formula, symmetry, case, theory, remark, result
ferroelectric Pca2_1 Hf₀.₅Zr₀.₅O₂(001) film sandwiched between O-terminated IrO₂(100) electrodes under short-circuit conditions, -, "8 cation planes thick, ordered alloy, rutile IrO2 strained to fit the film, abrupt single-domain model, polarization counted from cubic fluorite, with 1/2 O added and 1/2 H added for each outermost cation at its top interface, polarized away from the top interface", RPBE on r²SCAN+rVV10 geometries, not checked against measurements; the reference film became distorted at an interface, shift of the top interface's electron barrier from the stoichiometric interface's 0.22 eV
reaction Ti(N(CH3)2)2Cl2* → Ti(N(CH3)2)2Cl* + Cl* on Si-terminated C54-TiSi2(111) precovered with 5.1 I per nm², -, simulation cell of 1.36 nm² in the surface plane, harmonic transition-state theory on rev-vdW-DF2, "this method missed its lab check on clean surfaces' barriers; the barrier may be too high, as the path starts above the reactants' lowest state; the layer rearranges into a higher form than its reference, and a lower one may exist; may be too fast, as any rise to the separated fragments isn't counted", log10 of the forward rate constant in s⁻¹ (200 °C) 7.8; log10 of the forward rate constant in s⁻¹ (300 °C) 8.5; log10 of the forward rate constant in s⁻¹ (400 °C) 9.0
Ru diffusion along the coincident-site Rh(111)/SiO₂(0001) heterointerface (O-terminated α-quartz SiO₂), -, "domain-matched at 13:4 surface unit cells, 13.9° twist, SiO₂ carrying strains of -1.5% and -1.5%", RPBE, the same calculation in r2SCAN missed its lab check; an idealized interface, energy of the substitutional Ru above the most stable state of Ru there 0.38 eV; energy of the pair of substitutional Ru and a vacancy on Rh sites above the most stable state of Ru there 0.00 eV; energy of the Ru interstitial or interstitialcy above the most stable state of Ru there 1.64 eV
anatase TiO₂(001) surface hydroxylated with 4.7 singly coordinated (terminal) OH per nm², -, "reaction O-H* + Sn(NMe2)4 → O-Sn(NMe2)3* + HNMe2 (first ligand exchange), 1.28 nm² slab cell", rev-vdW-DF2//r²SCAN+rVV10, r2SCAN+rVV10 missed its lab check on barriers; a barrierless path may exist; a higher saddle may lie on the way; the saddle covers only a later part of the step, activation barrier (from the start of the path) 0.10 eV; transition-state energy (relative to the separated reactants) -1.48 eV
"GaAs(110), with one OH on each top Ga and one H on each top As", -, "surface O atom (bonded to Ga, and to Ti of the adsorbate; 0.1 Å below the adsorbate-free surface's top heavy atom) beside the adsorbed product of the step O-H* + TiCl4 → O-TiCl3* + HCl, coverage 0.74 per nm²", r²SCAN on r²SCAN+rVV10 geometries, "the surface is metastable, as it has a lower form; the product may have lower forms", "Bader charge of O (ground state) -1.08 e; Bader charge of O (with the core hole, counting its charge) -0.69 e"
O vacancy with added NH near the interface of SiO2 on the polar faces of 4H-SiC (model 3), -, "depth 0.8 Å in a-SiO₂ from interface 1, on Si-face 4H-SiC (0001)", hybrid DFT (HSE06), one site in one model; not checked against measurements, binding energy (positive if bound) relative to a free NH radical (charge 0 before and after) 5.17 eV; binding energy (positive if bound) relative to a free NH radical (Fermi level at the VBM of 4H-SiC) 5.17 eV; binding energy (positive if bound) relative to a free NH radical (Fermi level at mid-gap of 4H-SiC) 5.17 eV; binding energy (positive if bound) relative to a free NH radical (Fermi level at the CBM of 4H-SiC) 5.17 eV
β-Si₃N₄, "P6₃/m, #176", "N vacancy paired with a C-for-N substitution (V_N–C_N), on N bonded to 3 Si at 1.73 Å on average and N bonded to 3 Si at 1.74 Å on average, magnetization 1 μB per cell at charge +1 and 0 μB per cell at charge 0, not the lowest-energy form at charge +1", DD-r²SCAN, one charge is never the lowest (negative U); one vibration describes it poorly; such values missed their lab check, "Huang Rhys factor (charge +1, from the geometry of charge 0) 32; effective phonon energy (charge +1, along the +1/0 configuration coordinate) 27 meV; Huang Rhys factor (charge 0, from the geometry of charge +1) 35; effective phonon energy (charge 0, along the +1/0 configuration coordinate) 27 meV; emission width at 0 K (electron capture at charge +1) 0.47 eV"
GaN(0001̄) surface with hydrogen adatoms, -, "reaction SiH2(g) + H* → SiH3* (insertion in a surface bond) at a surface N atom, H coverage of 3/4 monolayer, surface supercell of 1.05 nm²", rev-vdW-DF2//r²SCAN+rVV10, not checked against measurements, activation barrier (from the adsorbed state) 2.79 eV; reverse barrier 3.16 eV
Ru_2 on clean monoclinic WO₃(001), -, unreacted with the surface, rev-vdW-DF2, the same calculation in r2SCAN+rVV10 missed its lab check; an atom lies within the surface; may include a change of the surface itself, energy of the heaped or upright form less the flat-lying form 0.98 eV
amorphous In-Ga-Zn oxide (In:Ga:Zn = 2:1:2), -, "O atom (bonded to 1 Ga and 3 Zn; 2.99 Å from the defect) at an O vacancy with one H 3.2 Å away (charge -1; as H on metal; the missing O was bonded to 1 In, 1 Ga and 2 Zn; the metals nearest to the vacant site are Ga at 1.5 Å, In at 1.9 Å, Zn at 2.2 Å, In at 3.0 Å and In at 3.6 Å)", HSE06 on r²SCAN geometries, "such values missed their lab check; a learned potential made the glass; metals trap two of the electrons, and in HSE06 such forms are almost never as stable as charge +1", quadrupole coupling C_Q of ¹⁷O -4.02 MHz
the reactant complex of the gas-phase ligand exchange Rh(EtCp)(chd) + AlCl3 → Rh(chd)Cl + Al(EtCp)Cl2, -, "singlet; chd: 1,3-cyclohexadiene", r²SCAN-D4//ωB97X-D3(BJ), not checked against measurements, enthalpy at 298 K relative to the separated reactants -86.0 kJ/mol
cubic Sc₂O₃, "Ia3̄, #206", "Rh-for-Sc substitution (Rh_Sc), site 8a, first coordination shell 6 × O, average site–O distance 2.12 Å", DD-RSH-CAM, -, "distance from the Rh atom to its nearest neighbour, O (charge 0) 2.07 Å; displacement of the Rh atom from the lattice site (charge 0) 0.00 Å; distance from the Rh atom to its nearest neighbour, O (charge -1) 2.13 Å; displacement of the Rh atom from the lattice site (charge -1) 0.00 Å; distance from the Rh atom to its nearest neighbour, O (charge -2) 2.37 Å; displacement of the Rh atom from the lattice site (charge -2) 0.00 Å"
melt-quenched amorphous InGaZnO₄ (quench rate 3 K/ps), -, "O atom (neighbours Ga at 2.00 Å (which has 5 O), Zn at 2.10 Å (4 O), In at 2.14 Å (5 O), In at 2.43 Å (6 O); 1.91 Å from the defect) at an O vacancy (charge +2; the missing O was bonded to 2 In and 2 Ga; nearest metals Ga at 2.0 Å, Ga at 2.3 Å, In at 2.5 Å, In at 2.5 Å and Ga at 3.0 Å), 1 eV line broadening, absolute energy scale set by the measured peak of ZnO", r²SCAN with a full core hole, such values missed their lab check; a learned potential made the glass, onset of the O K-edge absorption (where the cross-section reaches 0.25 Mb) 531.61 eV; centroid of the O K-edge absorption (over 528 to 548 eV) 538.20 eV; peak energy of the O K-edge absorption (1st of 2 peaks) 534.1 eV; peak energy of the O K-edge absorption (2nd of 2 peaks) 538.1 eV
wurtzite AlN, -, "Pt-for-Al substitution (Pt_Al), charge -1, spin 1, about Cs symmetry, nucleus: Pt with 4 N at 2.11 to 2.17 Å, part of the defect and with the most spin", r²SCAN on HSE06 geometries, "transition-metal guests' couplings missed their lab check; much of the isotropic part may be the PAW potential's error; the orbital term is left out, and may be large; in a test radical the isotropic part was over 25% off the all-electron value", isotropic ¹⁹⁵Pt hyperfine coupling a -361 MHz
polar Pca2₁ phase of ZrO₂ with 3.12 cat.% Zn and compensating vacancies on 1.56% of O sites, -, "film orientation (111), biaxial strain -2%, one Zr₃₁ZnO₆₃ SQS, switching path: uniform, via tetragonal", DFT (r2SCAN), the same calculation in r2SCAN+rVV10 missed its lab check; real films switch at far lower fields, intrinsic coercive field from the path's steepest slope (forward) 6.7 MV/cm; intrinsic coercive field from the path's steepest slope (backward) 4.7 MV/cm
monoclinic HfO₂, "P2₁/c, #14", "H interstitial paired with a Zr-for-Hf substitution (Hᵢ–Zr_Hf), charge 0, spin 1/2, about C1 symmetry, nucleus: Zr with 7 O at 2.14 to 2.25 Å and 1 H at 2.34 Å, part of the defect and with the most spin", r²SCAN on HSE06 geometries, "hardly checked against measurements for such a metal; this charge is never the stable one; the orbital term is left out, and may be large; the isotropic part lacks core polarization; in a test radical the isotropic part was over 25% off the all-electron value", axial ⁹¹Zr hyperfine coupling b (A∥ = a + 2b) -11.8 MHz
zinc-blende BP, -, Ar interstitial (Arᵢ), DD-RSH-CAM, the carriers may be the host's own; a lower state may be missing; this method missed its lab check, highest stable charge 1 e; lowest stable charge 0.00 e
CH₃CH₂OH* → CH₂CH₂OH* + H* on Mo(110) precovered with 2.9 (CH₃)₃CN/nm², -, simulation cell of 1.75 nm² in the surface plane, rev-vdW-DF2, not checked against measurements, reaction energy (each species adsorbed separately) -0.32 eV
α-cristobalite SiO₂(101) terminated by 4.9 non-geminal single silanol groups per nm², -, "reaction O-WCl4* + N2H4 → O-WCl3(NHNH2)* + HCl (co-reactant's ligand exchange; following O-H* + WCl5 → O-WCl4* + HCl; the grafted W is bonded to one O and one OH of the surface), 1.63 nm² slab cell", r²SCAN+rVV10, the saddle may be that of another motion, Bader charge of the reacting O atom at the transition state -1.49 e; Bader charge of the reacting W atom at the transition state 2.39 e; Bader charge of the reacting Cl atom at the transition state -0.27 e; Bader charge of the reacting N atom at the transition state -0.72 e
In₃AlAs₄ (indium aluminum arsenide), "P4̄3m, #215", "Nb-for-In substitution (Nb_In), chemically ordered alloy", hybrid DFT (HSE06), "spin-orbit coupling matters here, and is left out; less sure for a partly filled d or f shell", transition level above valence band (+1/0) 0.54 eV; transition level below conduction band (+1/0) 0.50 eV
Ru(0001)-(2×2) with 0.25 ML of O in hcp sites, -, "Ru atom (in C6H8Ru; bonded to 4 C, and to O and 3 Ru of the surface) of reacted (benzene)(1,3-cyclohexadiene)ruthenium (split into C6H8Ru (on O and Ru) and C6H6 (with no bond to the surface)), surface coverage 0.99 nm⁻²", RPBE ΔSCF on r²SCAN+rVV10 geometries, not checked against measurements; other products may be lower; less sure for a transition metal in a compound, "core-level Ru 3d5/2 binding-energy shift (relative to Ru bonded to 10 C in gaseous Ru(C6H6)(chd), after adding the adsorbate-free surface's work function) -0.62 eV"
V_O–N complex near the a-Al₂O₃/a-InGaZnO₄ interface, -, "a-Al₂O₃ side of interface 1, d = 0.6 Å", hybrid DFT (HSE06), one site in one model; the passivant doesn't stay bonded at the defect; its depth differs with its charge, "net spin moment (charge state +5) 0.00 μB; length of the N atom's shortest bond, to O (charge state +5) 1.233 Å; intrinsic atomic orbital (IAO) charge of the N atom (charge state +5) 0.34 e"
the reaction CH3CHCHC* → CH3CCHC* + H* on Co/Si-terminated CoSi2(110), -, -, harmonic transition-state theory on RPBE//rev-vdW-DF2, -, "log10 of the forward rate constant in s⁻¹ (200 °C) 6.1; log10 of the forward rate constant in s⁻¹ (300 °C) 7.3; log10 of the forward rate constant in s⁻¹ (400 °C) 8.1; log10 of the backward rate constant in s⁻¹ (300 °C, per site at unit coverages) 9.1"
H-covered 3C-SiC(001)-2×1, -, "reaction CH4(g) + H* → CH3* + H2(g) (exchange with a surface group; the two bonds swap partners) at a surface Si atom, 1.52 nm² cell", transition-state theory on RPBE//r²SCAN+rVV10, not checked against measurements, "log10 of the rate of crossing the barrier in s⁻¹ (from the gas at 1 Torr, per free site, 1100 °C) -9.8; log10 of the rate of crossing the barrier in s⁻¹ (from the gas at 1 Torr, per free site, 1350 °C) -7.7; log10 of the rate of crossing the barrier in s⁻¹ (from the gas at 1 Torr, per free site, 1600 °C) -6.1"